Simulation summary

Task: estimate the r²SCAN, with a whole hole result for trigonal Ti2NCl2 (space group P-3m1).
Answer: cross-section at the first peak of the N K edge with a whole hole 1.987 Mb, first peak of the N K edge with a whole hole 398.92 eV, first inflection of the N K edge with a whole hole 398.4 eV and tallest peak of the N K edge with a whole hole 400.9 eV